Computed values

| compound | case | theory | remark | E<sub>vac</sub>(modified) − E<sub>vac</sub>(unmodified), each relative to the potential deep in the slab [eV] |
|---|---|---|---|---|
| a rearranged form of bare monoclinic ZrO2(001), after adsorbing 2.8 HF per nm² | 1.07 nm² cell | HSE06//r²SCAN+rVV10 | a rebuilt layer, which a real surface needn't reach | -0.39 |
| Br-substituted, OH-terminated amorphous Al<sub>2</sub>O<sub>3</sub> (rearranged, 0.9 OH nm⁻² replaced) | 1.11 nm² supercell | rev-vdW-DF2//r²SCAN+rVV10 | a rebuilt layer, which a real surface needn't reach; one patch of a glass that a learned potential made | 0.67 |
| 4H-SiC(000-1):H (one H per top C atom) following adsorption of 1.0 O per square nanometre | 0.98 nm² supercell | rev-vdW-DF2//r²SCAN+rVV10 | a rebuilt layer, which a real surface needn't reach; on the hexagonally stacked one of this polytype's two terraces; r2SCAN+rVV10 missed its lab check on level shifts | 0.39 |
| SrO-terminated, hydroxylated and reconstructed tetragonal SrTiO<sub>3</sub>(001) surface with two-Sr-bridging OH and lattice OH, after uptake of 3.3 HF per nm² | 1.21 nm² supercell | r²SCAN+rVV10 | - | 0.59 |
| H-adsorbed monolayer MoS<sub>2</sub> at a coverage of 5.7 H nm⁻² | 1.40 nm² supercell | r²SCAN+rVV10 | a rebuilt layer, which a real surface needn't reach; its electronic state is in doubt | -0.38 |
| clean rutile SnO<sub>2</sub>(110) surface after O → 2 Br exchange at 4.7 O sites per nm² | 1.29 nm² supercell | rev-vdW-DF2//r²SCAN+rVV10 | sensitive to the slab's thickness | -1.00 |
| initially bare InP(110), after adsorbing 24.5 O per nm² | 1.47 nm² cell | rev-vdW-DF2//r²SCAN+rVV10 | a rebuilt layer, which a real surface needn't reach; r2SCAN+rVV10 missed its lab check on level shifts | 1.70 |
| a rearranged form of hydroxylated hexagonal La2O3(0001), with OH, after replacing 7.5 OH per nm² by Br | 1.20 nm² cell | r²SCAN+rVV10 | a rebuilt layer, which a real surface needn't reach | 2.05 |
| m-WO<sub>3</sub>(001), initially bare, θ(HF) = 3.7 nm⁻² | 1.08 nm² supercell | RPBE//r²SCAN+rVV10 | - | 0.09 |